harmonic transition-state theory on RPBE//rev-vdW-DF2 predicts that the decomposition of surface-bound BHCl2 to surface-bound BCl2 and hydrogen adatom on Mo(111) (remark: further bonds break past the saddle) has a log₁₀ of the forward rate constant kf (s⁻¹) at 200 °C of 6.0, a log₁₀ of the forward rate constant kf (s⁻¹) at 300 °C of 7.2, a log₁₀ of the forward rate constant kf (s⁻¹) at 400 °C of 8.1, a log10(k_rev/s⁻¹) at 300 °C, per site at unit coverages of 9.2 and a log10 of the reactive uptake coefficient per gas-surface collision at T = 300 °C of 0.0.
harmonic transition-state theory on rev-vdW-DF2 predicts that Ru(CH2CHCHCH2)(CO)3* + O* -> Ru(CH2CHCHCH)(CO)3* + OH* on Ru (0001) (remark: this method missed its lab check on barriers; a much lower path may exist) has a common logarithm of the rate constant of the forward reaction in s⁻¹ per site, at 200 °C and unit coverages of -12.3, a common logarithm of the rate constant of the forward reaction in s⁻¹ per site, at 300 °C and unit coverages of -7.7, a common logarithm of the rate constant of the forward reaction in s⁻¹ per site, at 400 °C and unit coverages of -4.4 and a log10(k_rev/s⁻¹) at 300 °C, per site at unit coverages of -4.8.
harmonic transition-state theory on optB88-vdW//rev-vdW-DF2 predicts that the decomposition of surface-bound AlHCl to surface-bound AlCl and hydrogen adatom on Ir(111) (remark: the same calculation in rev-vdW-DF2 missed its lab check on barriers; a bond is so stretched that an adsorbate may be little more than its pieces) has a log₁₀ of the forward rate constant kf (s⁻¹) at 200 °C of 11.7, a log₁₀ of the forward rate constant kf (s⁻¹) at 300 °C of 12.0 and a log₁₀ of the forward rate constant kf (s⁻¹) at 400 °C of 12.2.
harmonic transition-state theory on RPBE//rev-vdW-DF2 predicts that conversion of the ring species cyclo[C(CHCH2)CHCHCHCH]* to cyclo[C(CHCH)CHCHCHCH]* with release of H* onto Rh(111) has a log₁₀ of the forward rate constant kf (s⁻¹) at 200 °C of 7.4, a log₁₀ of the forward rate constant kf (s⁻¹) at 300 °C of 8.4, a log₁₀ of the forward rate constant kf (s⁻¹) at 400 °C of 9.1 and a log10(k_rev/s⁻¹) at 300 °C, per site at unit coverages of 8.2.